DFT results

r²SCAN predicts that Ru3O5(OH) (space group Pmn21) has a net moment of 0.00 μB per atom.